Calculated properties

Ba8Pd3Cu (R-3m), Pt substituting for Pd, 1 in 6 / PBEsol / ΔE$_{sub}$: -0.6 eV
MoS$_{8}$Ta$_{2}$W (P$\bar{6}$m2, No. 187), $\mathrm{Sb_{W}}$ center, 1-in-4 replacement / vdW-DF-cx (remark: doubtful: it includes the strain energy of another functional's geometry) / ΔE$_{sub}$: 5.1 eV
baddeleyite-type NOTa, $\mathrm{P_{N}}$ center, 1-in-16 replacement / r2SCAN (remark: doubtful: the cell isn't fully relaxed) / ΔE$_{sub}$: 4.8 eV
SrCaSn2O6 (Pmn21), Sb substituting for Ca, 1 in 4 / r²SCAN+rVV10 (remark: doubtful: it includes the strain energy of another functional's geometry) / ΔE$_{sub}$: 6.9 eV
Ge$_{3}$S$_{3}$Sc$_{2}$Te$_{3}$ (R3m, No. 160), $\mathrm{Pb_{Sc}}$ center (3-fold site), 1-in-6 replacement / rVV10 / ΔE$_{sub}$: 2.3 eV
AlPd$_{5}$Sc$_{2}$ (Pbam, No. 55), $\mathrm{W_{Sc}}$ center, 1-in-8 replacement / r²SCAN+SOC (remark: doubtful: it includes the strain energy of another functional's geometry) / ΔE$_{sub}$: 4.5 eV
AgLaY$_{4}$ (P4/mmm, No. 123), $\mathrm{Cd_{Ag}}$ center, 1-in-4 replacement / r2SCAN / ΔE$_{sub}$: -0.2 eV
Be$_{6}$NiZn (R$\bar{3}$m, No. 166), $\mathrm{Ga_{Be}}$ center (next to 10 Be, 1 Ni and 3 Zn), 1-in-24 replacement / HSE06 (remark: doubtful) / ΔE$_{sub}$: 0.7 eV
Al$_{7}$MgSr$_{2}$ (P$\bar{4}$m2, No. 115), $\mathrm{Si_{Al}}$ center (site 3 of 5), 1-in-28 replacement / MS-PBEl (remark: doubtful: it includes the strain energy of another functional's geometry) / ΔE$_{sub}$: 0.4 eV
AlCuNiZr (P$\bar{3}$m1, No. 164), $\mathrm{Hg_{Al}}$ center (next to 6 Ni), 1-in-8 replacement / HSE06 / ΔE$_{sub}$: 1.7 eV
Ga$_{3}$Ni$_{4}$SnSr$_{2}$ (C222, No. 21), $\mathrm{Al_{Ga}}$ center (4-fold site), 1-in-9 replacement / HSE06 / ΔE$_{sub}$: 0.0 eV
Ni3Ti-type Pt$_{3}$Ti, $\mathrm{Hf_{Ti}}$ center (site 2 of 2), 1-in-8 replacement / r2SCAN / ΔE$_{sub}$: -0.8 eV
δ′-Ti2N (I41/amd), S substituting for N, 1 in 10 / HSE06 / ΔE$_{sub}$: 2.7 eV
AsGa$_{4}$P$_{3}$ (Pm, No. 6), $\mathrm{Al_{Ga}}$ center (site 1 of 4), 1-in-16 replacement / PBEsol / ΔE$_{sub}$: -0.1 eV
SiTc (P2$_{1}$3, No. 198), $\mathrm{Al_{Si}}$ center, 1-in-16 replacement / r2SCAN / ΔE$_{sub}$: 0.3 eV
In$_{3}$Se$_{4}$ (R$\bar{3}$m, No. 166), $\mathrm{Cu_{In}}$ center (6-fold site), 1-in-12 replacement / rVV10 (remark: doubtful) / ΔE$_{sub}$: 0.7 eV